Calculated properties

## CoPdSi$_{2}$ in P2$_{1}$
PET-OMat-S (machine-learned potential) results
volume: 13 Å³ per atom